PBEsol on r²SCAN+rVV10 geometries predicts that a Pca2_1 Hf$_{0.5}$Zr$_{0.5}$O$_{2}$ (001) slab in vacuum (6 cation layers) (polar axis c, Hf and Zr in alternate planes, 1×2 cell, with 2 × (OH⁻ added on the positive face and H⁺ added on the negative face), doped with 1 Sr for Hf and 1 O vacancy per 53 Å² cell, dopants in the outermost cation layer at the polarization's positive face) (remark: not checked against measurements; includes a lasting rearrangement of the host; sensitive to the arrangement of H) has a vacuum-level step change ΔΔE_vac (doped minus undoped, positive minus negative side of the polarisation) of 0.51 eV.
r²SCAN on r²SCAN+rVV10 geometries predicts that a free-standing (001) film of 6 cation layers cut from polar orthorhombic (Pca21) HfO2 (polar axis c, 1×2 cell, with 2 × (OH⁻ added on the positive face and H⁺ added on the negative face), doped with 2 La for Hf and 1 O vacancy per 52 Å² cell, dopants in the outermost cation layer at the polarization's positive face) (remark: not checked against measurements; sensitive to the arrangement of H) has a vacuum-level step change ΔΔE_vac (doped minus undoped, positive minus negative side of the polarisation) of -0.35 eV.
PBEsol on r²SCAN+rVV10 geometries gives a Pca2_1 ZrO$_{2}$ (001) slab in vacuum (6 cation layers) (polar axis c, 1×2 cell, with 2 × (OH⁻ added on the positive face and H⁺ added on the negative face), doped with 1 Al for Zr and 1 interstitial H per 53 Å² cell, dopants in the outermost cation layer at the polarization's negative face) (remark: not checked against measurements; sensitive to the arrangement of H) a vacuum-level step change ΔΔE_vac (doped minus undoped, positive minus negative side of the polarisation) of -1.35 eV.
PBEsol on r²SCAN+rVV10 geometries gives a Pca2_1 Hf$_{0.5}$Zr$_{0.5}$O$_{2}$ (001) slab in vacuum (6 cation layers) (polar axis c, Hf and Zr in alternate planes, 1×2 cell, with 2 × (OH⁻ added on the positive face and H⁺ added on the negative face), doped with 1 Si for Hf per 53 Å² cell, dopants in the middle layers) (remark: not checked against measurements; the doped film is only metastable; sensitive to the arrangement of H; its sign can depend on which middle layer the dopants took) a vacuum-level step change ΔΔE_vac (doped minus undoped, positive minus negative side of the polarisation) of 1.02 eV.
r²SCAN on r²SCAN+rVV10 geometries gives a Pca2_1 HfO$_{2}$ (001) slab in vacuum (6 cation layers) (polar axis c, 1×2 cell, with 2 × (OH⁻ added on the positive face and H⁺ added on the negative face), doped with 1 Mg for Hf and 1 O vacancy per 52 Å² cell, dopants in the middle layers) (remark: not checked against measurements; the doped film is only metastable; sensitive to the arrangement of H; its sign can depend on which middle layer the dopants took) a vacuum-level step change ΔΔE_vac (doped minus undoped, positive minus negative side of the polarisation) of -0.02 eV.
r²SCAN on r²SCAN+rVV10 geometries gives a Pca2_1 Hf$_{0.5}$Zr$_{0.5}$O$_{2}$ (001) slab in vacuum (6 cation layers) (polar axis c, Hf and Zr in alternate planes, 1×2 cell, with 2 × (OH⁻ added on the positive face and H⁺ added on the negative face), doped with 1 Ge for Hf per 53 Å² cell, dopants in the middle layers) (remark: not checked against measurements; sensitive to the arrangement of H; its sign can depend on which middle layer the dopants took) a vacuum-level step change ΔΔE_vac (doped minus undoped, positive minus negative side of the polarisation) of 0.47 eV.
PBEsol on r²SCAN+rVV10 geometries predicts that a Pca2_1 ZrO$_{2}$ (001) slab in vacuum (6 cation layers) (polar axis c, 1×2 cell, with 2 × (OH⁻ added on the positive face and H⁺ added on the negative face), doped with 1 Sr for Zr and 1 O vacancy per 53 Å² cell, dopants in the outermost cation layer at the polarization's negative face) (remark: not checked against measurements; sensitive to the arrangement of H) has a vacuum-level step change ΔΔE_vac (doped minus undoped, positive minus negative side of the polarisation) of -0.73 eV.
PBEsol on r²SCAN+rVV10 geometries predicts that a Pca2_1 Hf$_{0.5}$Zr$_{0.5}$O$_{2}$ (001) slab in vacuum (6 cation layers) (polar axis c, Hf and Zr in alternate planes, 1×2 cell, with 2 × (OH⁻ added on the positive face and H⁺ added on the negative face), doped with 1 La for Hf and 1 interstitial H per 53 Å² cell, dopants in the outermost cation layer at the polarization's negative face) (remark: not checked against measurements; sensitive to the arrangement of H) has a vacuum-level step change ΔΔE_vac (doped minus undoped, positive minus negative side of the polarisation) of 0.47 eV.
PBEsol on r²SCAN+rVV10 geometries predicts that a Pca2_1 HfO$_{2}$ (001) slab in vacuum (6 cation layers) (polar axis c, 1×2 cell, with 2 × (OH⁻ added on the positive face and H⁺ added on the negative face), doped with 1 Y for Hf and 1 interstitial H per 52 Å² cell, dopants in the middle layers) (remark: not checked against measurements; includes a lasting rearrangement of the host; sensitive to the arrangement of H; its sign can depend on which middle layer the dopants took) has a vacuum-level step change ΔΔE_vac (doped minus undoped, positive minus negative side of the polarisation) of -0.18 eV.
LDA on r²SCAN+rVV10 geometries gives a Pca2_1 HfO$_{2}$ (001) slab in vacuum (6 cation layers) (polar axis c, 1×2 cell, with 2 × (OH⁻ added on the positive face and H⁺ added on the negative face), doped with 2 Al for Hf and 1 O vacancy per 52 Å² cell, dopants in the outermost cation layer at the polarization's positive face) (remark: not checked against measurements; includes a lasting rearrangement of the host; sensitive to the arrangement of H) a vacuum-level step change ΔΔE_vac (doped minus undoped, positive minus negative side of the polarisation) of -0.97 eV.
r²SCAN on r²SCAN+rVV10 geometries predicts that a Pca2_1 HfO$_{2}$ (001) slab in vacuum (6 cation layers) (polar axis c, 1×2 cell, with 2 × (OH⁻ added on the positive face and H⁺ added on the negative face), doped with 1 Be for Hf and 1 O vacancy per 52 Å² cell, dopants in the middle layers) (remark: not checked against measurements; the doped film is only metastable; sensitive to the arrangement of H; its sign can depend on which middle layer the dopants took) has a vacuum-level step change ΔΔE_vac (doped minus undoped, positive minus negative side of the polarisation) of 0.50 eV.
LDA on r²SCAN+rVV10 geometries gives a Pca2_1 HfO$_{2}$ (001) slab in vacuum (6 cation layers) (polar axis c, 1×2 cell, with 2 × (OH⁻ added on the positive face and H⁺ added on the negative face), doped with 2 Sm for Hf and 1 O vacancy per 52 Å² cell, dopants in the outermost cation layer at the polarization's positive face) (remark: not checked against measurements; includes a lasting rearrangement of the host; sensitive to the arrangement of H) a vacuum-level step change ΔΔE_vac (doped minus undoped, positive minus negative side of the polarisation) of -0.34 eV.